Simulation summary

non-crystalline GeSe<sub>2</sub>, one H2O molecule, solute at rest in its lowest-energy site in one amorphous cell, centred 2.52 Å from the nearest atom of the solute-free host, minimum solute–host separation r(O–Ge) = 1.98 Å / r²SCAN+rVV10 (remark: a learned potential made the glass; bonds of the glass change) / 7th highest harmonic vibrational wavenumber of the guest in the rigid glass 390 cm^-1 / 8th highest harmonic vibrational wavenumber of the guest in the rigid glass 270 cm^-1 / 9th highest harmonic vibrational wavenumber of the guest in the rigid glass 180 cm^-1
amorphous Si<sub>30</sub>B<sub>8</sub>O<sub>72</sub> (borosilicate glass, 4 B : 15 Si), one CO2 molecule, at one cell's bottleneck, in a ring of 6 Si, 1 B and 7 O atoms, centred 1.88 Å from the nearest atom of the undisturbed glass, closest contact C to O 2.43 Å, at the transition state / r²SCAN+rVV10 (remark: the glass is a bond-switching model) / 7th highest harmonic vibrational wavenumber of the guest in the rigid glass 190 cm^-1 / 8th highest harmonic vibrational wavenumber of the guest in the rigid glass 150 cm^-1
a-SiOₓ (x = 1.75, Si<sub>40</sub>O<sub>70</sub> model), one NH3 molecule, solute at rest in its lowest-energy site in one amorphous cell, centred 2.29 Å from the nearest atom of the solute-free host, minimum solute–host separation r(H–O) = 1.94 Å / r²SCAN+rVV10 (remark: the glass is a bond-switching model) / harmonic vibrational frequency of the guest's highest mode with the glass atoms frozen 3530 cm^-1 / harmonic vibrational frequency of the guest's 2nd highest mode with the glass atoms frozen 3480 cm^-1 / 3rd highest harmonic frequency from the guest-only partial Hessian 3390 cm^-1 / 4th highest harmonic vibrational wavenumber of the guest in the rigid glass 1640 cm^-1 / 5th highest harmonic vibrational wavenumber of the guest in the rigid glass 1620 cm^-1 / 6th highest harmonic vibrational wavenumber of the guest in the rigid glass 1340 cm^-1